- H-covered Ge0.875Sn0.125(001)-2×1, strained to the lattice of Ge (−1.9%), reaction H* + H* → H2(g) (recombinative desorption) at the two atoms of one dimer (Ge-H and Ge-H), 2.56 nm² cell: HSE06-D3(BJ)//r2SCAN+rVV10 (remark: not checked against measurements; one random arrangement of the alloy) reaction energy to the separated products 1.29 eV, reaction energy ΔE before by-product desorption, products adsorbed 1.20 eV, product desorption energy 0.08 eV